Computed values

harmonic transition-state theory on r2SCAN+rVV10//rev-vdW-DF2 predicts that RuO3* → RuO2* + O* on Ru(0001) precovered with 5.9 N/nm² (simulation cell of 1.02 nm² in the surface plane) (remark: the same calculation in rev-vdW-DF2 missed its lab check on clean surfaces' barriers) has a log10(k_f/s⁻¹) at 200 °C of 10.7, a log10(k_f/s⁻¹) at 300 °C of 11.1, a log10(k_f/s⁻¹) at 400 °C of 11.4 and a log10 of the site-normalized backward rate constant in s⁻¹ at unit coverages, 300 °C of 7.5.